With r2SCAN+rVV10, we obtain for Cs2LiLuAs2 (space group No. 72) a magnitude of e²qQ/h at the Li site of 0.094 MHz, a highest NQR transition frequency for Li of 0.048 MHz, an electric field gradient Vzz at Lu of 15.4 ×10²¹ V/m², an asymmetry parameter of the electric field gradient at Lu of 0.78, a magnitude of e²qQ/h at the Lu site of 1297 MHz and a highest NQR transition frequency for Lu of 260 MHz.
With r2SCAN+U, we obtain for LaScNpO6 (space group P-31c) a magnitude of e²qQ/h at the Sc site of 9.98 MHz, a highest NQR transition frequency for Sc of 2.14 MHz, an electric field gradient Vzz at O of 2.31 ×10²¹ V/m², an asymmetry parameter of the electric field gradient at O of 0.54, a magnitude of e²qQ/h at the O site of 1.43 MHz and a highest NQR transition frequency for O of 0.408 MHz.
Calculations on Ca2MnV2O8·2H2O (space group No. 2) with r2SCAN+U yield a magnitude of e²qQ/h at the Mn site of 26.0 MHz, a highest NQR transition frequency for Mn of 7.52 MHz, an electric field gradient Vzz at V of 3.42 ×10²¹ V/m², an asymmetry parameter of the electric field gradient at V of 0.53, a magnitude of e²qQ/h at the V site of 4.30 MHz and a highest NQR transition frequency for V of 0.894 MHz.
With r2SCAN+rVV10, we obtain for Cs2NpS2Cl2 (space group I4/mmm) a magnitude of e²qQ/h at the S site of 2.12 MHz, a highest NQR transition frequency for S of 1.07 MHz, an electric field gradient Vzz at Cl of 3.55 ×10²¹ V/m², an asymmetry parameter of the electric field gradient at Cl of 0.01, a magnitude of e²qQ/h at the Cl site of 7.02 MHz and a highest NQR transition frequency for Cl of 3.51 MHz.
With r2SCAN meta-GGA, we obtain for NH4ScAs2O7 (space group No. 14) a magnitude of e²qQ/h at the Sc site of 7.13 MHz and a highest NQR transition frequency for Sc of 1.50 MHz.
Calculations on Sc2ZrTiO (space group No. 123) with r2SCAN meta-GGA yield a magnitude of e²qQ/h at the Zr site of 9.18 MHz, a highest NQR transition frequency for Zr of 2.75 MHz, an electric field gradient Vzz at Ti of -0.33 ×10²¹ V/m², an asymmetry parameter of the electric field gradient at Ti of 0.00, a magnitude of e²qQ/h at the Ti site of 1.97 MHz and a highest NQR transition frequency for Ti of 0.421 MHz.
Calculations on CsRb3K4I8 (space group No. 166) with r2SCAN+rVV10 yield a magnitude of e²qQ/h at the Rb site of 2.75 MHz and a highest NQR transition frequency for Rb of 1.44 MHz.
With r2SCAN+rVV10, we obtain for Rb2PaI2Br4 (space group No. 139) a magnitude of e²qQ/h at the I site of 87.9 MHz, a highest NQR transition frequency for I of 26.4 MHz, an electric field gradient Vzz at Br of 2.32 ×10²¹ V/m², an asymmetry parameter of the electric field gradient at Br of 0.88, a magnitude of e²qQ/h at the Br site of 17.3 MHz and a highest NQR transition frequency for Br of 9.70 MHz.
Calculations on CaMg14Zr (space group No. 187) with r2SCAN meta-GGA yield a magnitude of e²qQ/h at the Zr site of 13.8 MHz and a highest NQR transition frequency for Zr of 4.15 MHz.
Calculations on CaPdN (space group No. 131) with r2SCAN meta-GGA yield a magnitude of e²qQ/h at the N site of 0.704 MHz and a highest NQR transition frequency for N of 0.558 MHz.
Calculations on Ca4Sb3 (space group No. 220) with r2SCAN+rVV10 yield a magnitude of e²qQ/h at the Sb site of 66.0 MHz and a highest NQR transition frequency for Sb of 19.8 MHz.
Calculations on Y2InSbO7 (space group Imma) with r2SCAN meta-GGA yield a magnitude of e²qQ/h at the Sb site of 151 MHz and a highest NQR transition frequency for Sb of 44.1 MHz.
Calculations on NaCuZn2Cl6 (space group No. 15) with r2SCAN+rVV10 yield a magnitude of e²qQ/h at the Cu site of 25.9 MHz, a highest NQR transition frequency for Cu of 13.3 MHz, an electric field gradient Vzz at Zn of 1.66 ×10²¹ V/m², an asymmetry parameter of the electric field gradient at Zn of 0.66, a magnitude of e²qQ/h at the Zn site of 4.91 MHz and a highest NQR transition frequency for Zn of 1.37 MHz.
With r2SCAN+rVV10, we obtain for C3H10Cl2N2Pd (space group Pbcm) a magnitude of e²qQ/h at the Cl site of 28.7 MHz and a highest NQR transition frequency for Cl of 14.5 MHz.
With r2SCAN+rVV10, we obtain for C14H8F16I2N2 (space group No. 2) a magnitude of e²qQ/h at the I site of 2089 MHz and a highest NQR transition frequency for I of 627 MHz.
With r2SCAN+rVV10, we obtain for K2ZrI4Cl2 (space group C2/m) a magnitude of e²qQ/h at the Zr site of 39.0 MHz, a highest NQR transition frequency for Zr of 11.7 MHz, an electric field gradient Vzz at I of 17.9 ×10²¹ V/m², an asymmetry parameter of the electric field gradient at I of 0.47, a magnitude of e²qQ/h at the I site of 297 MHz and a highest NQR transition frequency for I of 85.7 MHz.